Crystal  Symmetry  Case  Method  Remark  Surface energy [J/m²]
ScGaN2  P3m1  (11-20) surface, 5.0 Å film  DFT (PBEsol)  -  1.57
Ti2CN  P-3m1  (11-20) surface, 9.0 Å film  revPBE  doubtful: it includes the strain energy of another functional's geometry  2.80
LaCoO3 (11-20) surface  R-3c  10.8 Å thick film  DFT (PBEsol)  -  1.26
cubic ScN (110) surface  -  9.5 Å thick film  RPBE  doubtful: it includes the strain energy of another functional's geometry  2.57
SrGaAl2Si (11-20) surface  P-3m1  8.4 Å thick film  DFT (r2SCAN)  doubtful: it includes the strain energy of another functional's geometry  0.87
ScVGe2 (100) surface  Pmn21  5.6 Å thick film  DFT (PBEsol)  doubtful: it includes the strain energy of another functional's geometry  1.40
CaHgSb (10-10) surface  P-62m  20.7 Å thick film  DFT (PBEsol)  -  0.36
Ta3CN2 (010) surface  Amm2  9.2 Å thick film  DFT (r2SCAN)  doubtful: it includes the strain energy of another functional's geometry  3.29